We ran PBEsol on a (001)-oriented surface of trirutile ZnTa2O6 (film thickness 18.3 Å) and found that its conduction band minimum below the vacuum level is 4.74 eV.

When the (001) surface of Hf2Au8Zn (Immm) (12.7 Å film) is calculated with HSE06 (remark: doubtful: it includes the strain energy of another functional's geometry), the surface energy per unit area is 1.45 J m-2.